reaction Ru(Me-amd)2(CO)2* → Ru(Me-amd)2(CO)* + CO* on Ru(0001) precovered with 10.1 H per nm², 1.59 nm² cell, Me-amd: N,N'-dimethylacetamidinate; harmonic transition-state theory on RPBE//rev-vdW-DF2 (remark: the search may have missed a lower arrangement of the layer; may be too fast, as any rise to the separated fragments isn't counted; the reactant is unbound in this method, so this means little); decadic logarithm of the forward rate coefficient in s⁻¹ at 200 °C 10.4; decadic logarithm of the forward rate coefficient in s⁻¹ at 300 °C 10.7; decadic logarithm of the forward rate coefficient in s⁻¹ at 400 °C 11.0
the reaction SiHCl3* → SiHCl2* + Cl* on Si-terminated C54-TiSi2(111); harmonic transition-state theory on RPBE//rev-vdW-DF2 (remark: an adsorbed state has a lower form, perhaps behind a barrier; a pose with a barely broken bond is lower; a lower path, on which other bonds change too, may exist; the reactant is unbound in this method, so this means little); decadic logarithm of the forward rate coefficient in s⁻¹ at 200 °C 1.7; decadic logarithm of the forward rate coefficient in s⁻¹ at 300 °C 3.5; decadic logarithm of the forward rate coefficient in s⁻¹ at 400 °C 4.8
dissociation of adsorbed CH3C(CH3)O into adsorbed CH3C(CH2)O and H on the N/Ti-terminated TiN(100) surface; harmonic transition-state theory on rev-vdW-DF2 (remark: this method missed its lab check on barriers); decadic logarithm of the forward rate coefficient in s⁻¹ at 200 °C 4.7; decadic logarithm of the forward rate coefficient in s⁻¹ at 300 °C 6.3; decadic logarithm of the forward rate coefficient in s⁻¹ at 400 °C 7.4; log10 of the backward rate constant in site⁻¹ s⁻¹ at 300 °C and unit coverages 5.3; log10 of the fraction of gas-phase collisions with the surface that lead to reaction at 300 °C -4.1
the reaction Ti(CH3C(CH2)CH3)Cl3* → TiCl3* + CH3C(CH2)CH3* on Al-terminated Al3Ti(110); harmonic transition-state theory on rev-vdW-DF2 (remark: this method missed its lab check on barriers; the barrier may be far too high, as the path may not begin at the reactant's lowest pose); decadic logarithm of the forward rate coefficient in s⁻¹ at 200 °C 7.3; decadic logarithm of the forward rate coefficient in s⁻¹ at 300 °C 8.5; decadic logarithm of the forward rate coefficient in s⁻¹ at 400 °C 9.3; log10 of the backward rate constant in site⁻¹ s⁻¹ at 300 °C and unit coverages 7.5
bimolecular surface reaction of Al(CH3)3I and MoI3 adsorbates to Al(CH3)2I and Mo(CH3)I3 adsorbates on the (110) face of molybdenum; harmonic transition-state theory on r²SCAN+rVV10//rev-vdW-DF2 (remark: the same calculation in rev-vdW-DF2 missed its lab check on barriers; an adsorbate has partly split; a pose with a barely broken bond is lower; a bond is so stretched that an adsorbate may be little more than its pieces; close to its periodic image, so may depend on the cell's size; the barrier may be far too high, as the path may not begin at the reactant's lowest pose; only an estimate, as no saddle converged; a reactant or product has no intact minimum); log10(kf/s⁻¹) at 200 °C, per site at unit coverages 5.2; log10(kf/s⁻¹) at 300 °C, per site at unit coverages 6.4; log10(kf/s⁻¹) at 400 °C, per site at unit coverages 7.3
CH3NH* → CH2NH* + H* on the Sc/Si-terminated ScSi(010) surface (lattice constants c < a < b); harmonic transition-state theory on rev-vdW-DF2 (remark: this method missed its lab check on barriers); decadic logarithm of the forward rate coefficient in s⁻¹ at 200 °C 1.1; decadic logarithm of the forward rate coefficient in s⁻¹ at 300 °C 3.1; decadic logarithm of the forward rate coefficient in s⁻¹ at 400 °C 4.6; log10 of the backward rate constant in site⁻¹ s⁻¹ at 300 °C and unit coverages 6.9
reaction Mo(N(CH3)2)* + H* → Mo* + HN(CH3)2* on Si-terminated Mo5Si3(110); harmonic transition-state theory on rev-vdW-DF2 (remark: this method missed its lab check on barriers; only an estimate, as no saddle converged); log10(kf/s⁻¹) at 200 °C, per site at unit coverages -5.4; log10(kf/s⁻¹) at 300 °C, per site at unit coverages -2.1; log10(kf/s⁻¹) at 400 °C, per site at unit coverages 0.2; log10 of the backward rate constant in site⁻¹ s⁻¹ at 300 °C and unit coverages 10.3
SiCl2CH3* → SiClCH3* + Cl* on Cu(111); harmonic transition-state theory on rev-vdW-DF2 (remark: this method missed its lab check on barriers); decadic logarithm of the forward rate coefficient in s⁻¹ at 200 °C 10.2; decadic logarithm of the forward rate coefficient in s⁻¹ at 300 °C 10.6; decadic logarithm of the forward rate coefficient in s⁻¹ at 400 °C 10.9; log10 of the backward rate constant in site⁻¹ s⁻¹ at 300 °C and unit coverages 10.6